* RbPt2Se3 (R-3m): HSE06 largest eigenvalue of the κl tensor at 300 K (HSE06 + BTE) 2.99 W/(m·K)
* KAgHfTe3 (P21/m): HSE06 largest eigenvalue of the κl tensor at 300 K (HSE06 + BTE) 1.38 W/(m·K), increase in lattice thermal conductivity on isotopic purification at 300 K (HSE06) 0.27 %